Calculated properties

compound  space group  system  method  remark  result
amorphous Ga$_{2}$O$_{3}$  -  O atom (neighbours Ga at 1.86 Å (which has 4 O), Ga at 1.87 Å (5 O), Ga at 1.93 Å (5 O)), non-defective cell, melt-quench realization 4  DFT (r2SCAN)  not checked against measurements; a learned potential made the glass  initial-state O 1s core-level binding energy shift relative to the O average in the defect-free film 0.10 eV
thermal ALD of NiSi on Ni/Si-terminated NiSi(111) from Ni(dmap)2, then Si2H6  -  doses: 10 Pa for 2 s then 100 Pa for 10 s, with 5 s purges, dmap: 1-dimethylamino-2-propoxide  a mean-field microkinetic model on RPBE//rev-vdW-DF2 (worse than guessing on published processes)  this model missed its lab check; the precursor already loosens a ligand as it lands; the model has no sink for the precursor's carbon, so any that stays limits growth; saturation is unsure, as dense layers rebuild the surface; no growth of NiSi, with solid SiO2 favoured; that may be false, as this functional puts deposition too far uphill  net growth per cycle (GPC) of Ni at 100 °C 0.00 atoms/nm²; net growth per cycle (GPC) of Si at 100 °C 0.00 atoms/nm²
IrCl₆²⁻ ion in water solution  -  octahedrally coordinated, doublet spin state  ωB97M-V/SMD//B3LYP-D4 with no outer waters  -  Ir–Cl Wiberg bond index (min) 0.53; maximum Ir–Cl Wiberg bond index 0.54
Co_i in amorphous HfSiO$_{4}$  -  defect charge 0, energetically preferred site of each cell, arithmetic mean over cells  DFT (r2SCAN)  not checked against measurements; a learned potential made the glass; the glass settled further in some cells  solution energy referenced to bulk Co 2.39 eV; incorporation energy relative to an isolated Co atom -2.24 eV
(20$\bar{2}$1) twin boundary in MoP with the WC structure  -  -  RPBE  not checked against measurements  work of separation, W$_{sep}$ 2.36 J/m^2
monoclinic ZrO2  P21/c  Y on Zr's site next to interstitial H, charge 0, C1 symmetry, local vibrational mode: the 2nd highest of 2, a bend or wag of H across its bond to O  HSE06 at r²SCAN's lattice  -  wave number within the harmonic approximation 903 1/cm
dipolar dissociation (DD) channel e⁻ + AlCl₂Br → Br⁻ + [AlCl₂]⁺ + e⁻ (gas phase)  -  -  CCSD(T)//ωB97X-D3(BJ)  not checked against measurements  thermochemical threshold E$_{th}$(0 K) 8.81 eV
SrAlSi  P$\bar{6}$m2  crystal structure from r2SCAN  LAK  -  product of bulk resistivity and electron mean free path for current along a, with constant mean free path 17.8 ×10⁻¹⁶ Ω m²; ρ₀λ product along c (constant mean free path approximation) 29.5 ×10⁻¹⁶ Ω m²; constant-mean-free-path ρλ (harmonic mean over the three principal axes) 20.5 ×10⁻¹⁶ Ω m²
indium monophosphide  -  interstitial hydrogen atom (H$_\text{i}$), M$_{tot}$ = 1 μ_B at q = 0, M$_{tot}$ = 0 μ_B at q = -1, metastable state at q = 0  DFT (r2SCAN)  one charge is never the lowest (negative U)  total mass-weighted distortion ΔQ (0/-1) 5.11 amu^½ Å; peak atomic displacement for the 0/-1 charge-state pair 0.50 Å
Ir(CH$_{2}$CHCH$_{2}$)$_{2}$/Ir(211) adsorption system  -  -  rev-vdW-DF2  -  q$_{Bader}$(ads) -0.11 e; change in work function due to adsorption of one adsorbate per 1.09 nm² -0.91 eV; highest adsorbate normal-mode frequency (harmonic approximation) 3077 1/cm
reaction Rh(CH2CHCH2)(CO)2(g) + 2 Al(CH3)2Cl(g) → RhAl(s) + Al(CH3)Cl2(g) + CH3CHCH2(g) + 3/2 C2H2(g) + 2 CO(g) + 5/2 H2(g)  -  -  rev-vdW-DF2  this method missed its lab check, putting depositions too far uphill  electronic energy change of the reaction, ΔE 3.45 eV; reaction free energy ΔG(T = 200 °C, p$_{i}$ = 1 bar for each gas) 0.03 eV; reaction free energy ΔG(T = 300 °C, p$_{i}$ = 1 bar for each gas) -0.57 eV; reaction free energy ΔG(T = 400 °C, p$_{i}$ = 1 bar for each gas) -1.16 eV
amorphous multicomponent oxide with In, Ga and Zn cations in a mole ratio of 3:1:2  -  O atom (bonded to 1 In, 1 Ga and 1 Zn; to 1 In and 3 Zn without the defect; 3.36 Å from the defect) at interstitial H (charge +1; as a hydroxyl; nearest metals Zn at 2.4 Å, In at 2.5 Å, Ga at 2.6 Å, Ga at 2.9 Å and In at 2.9 Å)  LAK on r²SCAN geometries  such values missed their lab check; a learned potential made the glass; includes a lasting rearrangement of the glass  electric quadrupole coupling constant C_Q of the O-17 nucleus -3.75 MHz